| formula | symmetry | system | method | remark | result |
|---|---|---|---|---|---|
| Mo3Si4 | I4/mmm, no. 139 | - | r²SCAN, quasi-harmonic to first order | - | direction-averaged linear expansion coefficient α_L(300 K) computed with the r2SCAN functional 6.5 ppm/°C; linear thermal expansivity α averaged from 300 K to 1000 K using the r2SCAN meta-GGA 7.3 ppm/°C; average Grüneisen parameter at 300 K (r2SCAN) 1.66; r2SCAN thermal pressure coefficient at 300 K 4.32 MPa/K |
| Ag2Al2Te3Se | C2, no. 5 | - | r²SCAN's bands fitted to HSE06's (with spin-orbit coupling) | - | HSE06+SOC band gap of the bands used 1.93 eV |
| Cu3Ta7O19 | P63/m, no. 176 | - | r²SCAN+rVV10 | - | compression modulus 218 GPa |
| Li8CaZn4 | I4/mmm, no. 139 | - | phonons alone in r²SCAN, at 300 K | - | electronic mean free path ℓ at T = 300 K from r²SCAN, with any spin–orbit coupling correction included 8.2 nm; phonon contribution to the electrical resistivity at 300 K 14.30 uOhm cm |
| ThCo2Ga3 | P6/mmm, no. 191 | - | r²SCAN, from the optical spectrum | - | free-carrier plasma energy 4.33 eV |
| Cu3Mg2SbO6 | R-3c, no. 167 | - | r2SCAN | - | κ_lat along the a axis at 300 K from the phonon Boltzmann equation in r2SCAN 13.67 W/(m K); BTE-calculated b-direction phonon thermal conductivity κ_ph at 300 K in r2SCAN 13.67 W/(m K); c-axis phonon thermal conductivity κ_ph at T = 300 K (Boltzmann transport equation, r²SCAN meta-GGA) 17.73 W/(m K); mean free path above which phonons carry half of the heat at 300 K (Boltzmann transport, r²SCAN) 67.8 nm; isotope-pure κ_ph at T = 300 K, averaged over directions (BTE, r2SCAN) 15.38 W/(m K); 4-phonon to total scattering rate ratio for heat-carrying modes (phonon BTE, r2SCAN, 300 K) 15.8 % |
| Rh2HfSi | Cmcm, no. 63 | - | r²SCAN, for the best-conducting or the mean polarisation | above a zero of ε1 at 1.22 eV that is too damped to count | lowest plasmon energy (best-conducting or mean polarization) 20.45 eV |
| Cu2MgSnTe4 | I-42m, no. 121 | temperature: 600, carriers: electrons, doping: 19 | strained cells' stresses (r²SCAN+rVV10) | - | longitudinal elastic modulus (AMSET input) 76 GPa |